## Ag2ZnSiSe3S in P1
DFT-HSE06 results
energy of mixing from Ag2ZnSiSe4 and Ag2ZnSiS4 in the I-4 structure: 3.512 meV/atom